First-principles data

- ordered Sn$_{0.4}$Si$_{0.2}$Ge$_{0.4}$ (space group R3m), (0001) biaxial strain, ε = +1.2%: r2SCAN meta-GGA volume 27 Å³/atom